Calculations on the initial uptake of bis(ethylcyclopentadienyl)ruthenium after the inhibitor (dimethylamino)trimethylsilane (100 Pa; a full layer wherever it stays) on bare Ru(0001) versus amorphous InGaZnO4 with 6.9 OH per nm² (precursor at 10 Pa) with transition-state theory on rev-vdW-DF2//r2SCAN+rVV10 (no better than guessing on published processes) (remark: this method missed its lab check on sticking probabilities; first steps on ideal surfaces, not a film's selectivity; one patch of a glass that a learned potential made; the slab has a lower form; this approach missed its lab check on selectivity; uptake on InGaZnO4 may be too low; uptake on Ru(0001) is rough) yield a log10(R_Ru(0001)/R_InGaZnO4) for uptake at 150 °C of 53.4, a log10(R_Ru(0001)/R_InGaZnO4) for uptake at 250 °C of 43.1 and a log10(R_Ru(0001)/R_InGaZnO4) for uptake at 350 °C of 36.1.